Calculated properties

* hydroxylated w-ZnO(0001) with a bridging OH coverage of 5.6 nm⁻², surface O atom (bonded to H and 2 Zn; accepting an H bond from O; 0.2 Å above the adsorbate-free surface's top heavy atom) beside reacted H2S (split into SH (on Zn) and H (on O)), 0.92 nm⁻² coverage: r2SCAN on r2SCAN+rVV10 geometries (remark: the slab has an unscreened polarization field; other products may be lower) O Bader charge (ground state) -1.28 e, Bader charge of O with the core hole (hole charge included) -0.81 e